DFT results

1. NaBr (110) covered by Ag₂O (110), fit 2: r²SCAN+rVV10 work of interfacial separation 0.689 J m-2, shortest film–substrate distance 2.29 angstrom, interfacial dipole shift 0.599 eV
2. Zn₂SiO₄ (11-20) covered by CuSe₂ (010): r²SCAN+rVV10 (remark: this method failed a lab check: work of separation) work of interfacial separation 0.808 J m-2
3. AlP (111)B covered by ThO₂ (111), fit 3: r²SCAN+rVV10 work of interfacial separation 1.31 J m-2, shortest film–substrate distance 1.72 angstrom, interfacial dipole shift -0.470 eV
4. Lu₂WO₆ (101) covered by AlN (10-10), fit 3: r²SCAN+rVV10 work of interfacial separation 2.48 J m-2, shortest film–substrate distance 1.79 angstrom, interfacial dipole shift -0.183 eV
5. Rb₂TeCl₆ (110) covered by InAs (110): r²SCAN+rVV10 work of interfacial separation 0.536 J m-2, shortest film–substrate distance 2.47 angstrom, interfacial dipole shift 0.335 eV
6. Cu (110) covered by NbPd₃ (112), fit 4: r²SCAN+rVV10 work of interfacial separation 3.56 J m-2, shortest film–substrate distance 2.48 angstrom, contact potential difference (CPD) 0.366 eV
7. Li₂Te (111) covered by MgO₂H₂ (0001), fit 2: r²SCAN+rVV10 work of interfacial separation 0.555 J m-2, shortest film–substrate distance 2.00 angstrom, interfacial dipole shift -2.53 eV
8. P21/m PbTi3O7(001) on I41/amd HfSiO4(100): r²SCAN+rVV10 work of interfacial separation 0.743 J m-2, shortest film–substrate distance 2.03 angstrom, interfacial dipole shift -1.65 eV
9. Sb₂Te₃ (0001) covered by ZnTe (111)A, fit 2: r²SCAN+rVV10 work of interfacial separation 0.368 J m-2, shortest film–substrate distance 2.95 angstrom, interfacial dipole shift 0.343 eV
10. Im-3m Na(110) on Immm Nb3B4(101), fit 3: r²SCAN+rVV10 work of interfacial separation 1.51 J m-2, shortest film–substrate distance 2.70 angstrom, contact potential difference (CPD) -1.71 eV
11. Fm-3m LiF(100) on Fd-3m Ge(110), fit 4: r²SCAN+rVV10 work of interfacial separation 0.207 J m-2, shortest film–substrate distance 3.02 angstrom, interfacial dipole shift -0.243 eV
12. NaBr (100) covered by hexagonal CdSe (10-10): r²SCAN+rVV10 work of interfacial separation 0.242 J m-2, shortest film–substrate distance 2.91 angstrom, interfacial dipole shift 0.770 eV
13. Fm-3m Cu(111) on Pnma Ni3B(010): r²SCAN+rVV10 work of interfacial separation 4.20 J m-2, shortest film–substrate distance 2.36 angstrom, contact potential difference (CPD) 0.0828 eV
14. LiCl (100) covered by ZnV₂O₆ (201), fit 2: r²SCAN+rVV10 work of interfacial separation 0.300 J m-2, shortest film–substrate distance 1.96 angstrom, interfacial dipole shift 0.647 eV
15. SiTe₂ (0001) covered by Mg (0001): r²SCAN+rVV10 work of interfacial separation 1.09 J m-2, shortest film–substrate distance 2.70 angstrom, contact potential difference (CPD) -1.19 eV
16. Ta₃B₂ (100) covered by TiN (100): r²SCAN+rVV10 work of interfacial separation 2.76 J m-2, shortest film–substrate distance 2.17 angstrom, contact potential difference (CPD) -0.735 eV